Computed values

clean AlN(10-10), surface Al atom (bonded to H and 3 N; 0.1 Å above the adsorbate-free surface's top heavy atom) beside reacted GeH4 (split into GeH3 (on N) and H (on Al)), surface coverage 1.08 nm⁻² | PBEsol ΔSCF on r2SCAN+rVV10 geometries (remark: its lab check passed, but had no case like this; its calibration, in a metal, may not carry over; other products may be lower) | Al 2p3/2 BE (vs. E_vac of the adsorbate-free surface, one-point calibration to experiment): 77.87 eV
SiO2(101) (α-cristobalite, 4.9 single silanols/nm²), band of the O-H stretch of weakly hydrogen-bonded OH bonded to Si (the lower in wavenumber of 2 such; one mode per cell) at the reacting site before the step O-H* + GaMe3 → O-GaMe2* + CH4, A_cell = 1.6 nm² | rev-vdW-DF2 | mean internuclear distance r of the bonds taking part in the stretch: 0.981 Å
bond-breaking step H2O* → OH* + hydrogen adatom on molybdenum (110) with a preadsorbed N(CH3)2 density of 4.5 nm⁻², lateral cell area: 1.12 nm² | rev-vdW-DF2 (remark: not checked against measurements) | energy of reaction with all species adsorbed separately: -1.49 eV
HfO2 on Si(001), O atom (bonded to 4 Hf at 2.04 to 2.41 Å; 2.6 Å from the defect's centre; 3.4 Å into the amorphous HfO2 from the interface) at an O vacancy (charge 0; 2.7 Å into the amorphous HfO2 from the interface) in a stack | PBEsol ΔSCF on HSE06 geometries (remark: atoms' shifts narrowly missed their lab check; one small model of the interface) | change in the same atom's O 1s binding energy on introducing the defect: 0.01 eV | ΔE_B^initial(O 1s) vs. the same atom without the defect: 0.12 eV | contribution of final-state screening to the oxygen 1s XPS shift compared with the same atom without the defect: -0.11 eV